{"compound": "YSc2CuAl3Ge2", "space_group": "Amm2", "method": "PET-MAD-S 1.6 (machine-learned potential)", "bulk modulus [GPa]": 89}
{"compound": "HfSi2C3", "space_group": "Imm2", "method": "r2SCAN meta-GGA", "bulk modulus [GPa]": 194}
{"compound": "triclinic Ta₁₀CuPd intermetallic", "space_group": "P-1, triclinic", "method": "GGA-PBEsol", "bulk modulus [GPa]": 208}
{"compound": "tetragonal AsNa₅O₄Te", "space_group": "P4/nmm, tetragonal", "method": "GGA-PBEsol", "bulk modulus [GPa]": 32}
{"compound": "orthorhombic Ti₂WAl₉ intermetallic", "space_group": "Fmmm, orthorhombic", "method": "EAM (force field)", "remark": "doubtful: it relaxed to a cell whose proportions differ from the given one's by over 8%", "bulk modulus [GPa]": 77}
{"compound": "trigonal Pb₂CdSe₃ (lead cadmium selenide)", "space_group": "P-3m1, trigonal", "method": "PET-OMat-S (machine-learned potential)", "bulk modulus [GPa]": 50}
{"compound": "monoclinic Ba₈Au₂P (barium gold phosphide)", "space_group": "C2/m, monoclinic", "method": "GGA-PBEsol", "bulk modulus [GPa]": 15}
{"compound": "Ga6AsN5", "space_group": "P31m", "method": "GGA-PBEsol", "bulk modulus [GPa]": 154}
{"compound": "orthorhombic ZrFe₂Al intermetallic", "space_group": "Immm, orthorhombic", "method": "MACE-MPA-0 (machine-learned potential)", "bulk modulus [GPa]": 133}
{"compound": "triclinic InGaAl₄P₆ (indium gallium aluminum phosphide)", "space_group": "P1, triclinic", "method": "PET-OMAD-S (machine-learned potential)", "bulk modulus [GPa]": 79}
{"compound": "rhombohedral AgBC₄N₃P", "space_group": "R3m, rhombohedral", "method": "HSE06 hybrid DFT", "bulk modulus [GPa]": 31}
{"compound": "tetragonal MgIrSn intermetallic", "space_group": "P4/nmm, tetragonal", "method": "GGA-PBEsol", "bulk modulus [GPa]": 96}
{"compound": "InGa3Se3S", "space_group": "Pm", "method": "PET-OMat-S+D3(BJ) (machine-learned potential)", "bulk modulus [GPa]": 30}
{"compound": "Lu2Cu2Co2AsP3", "space_group": "C2", "method": "SevenNet-l3i5 (machine-learned potential)", "bulk modulus [GPa]": 129}
{"compound": "monoclinic S₂SeTeZn₄", "space_group": "Cm, monoclinic", "method": "GGA-PBEsol", "bulk modulus [GPa]": 65}
{"compound": "monoclinic Sr₂Zn₂InGa₅ intermetallic", "space_group": "C2, monoclinic", "method": "r2SCAN meta-GGA", "bulk modulus [GPa]": 55}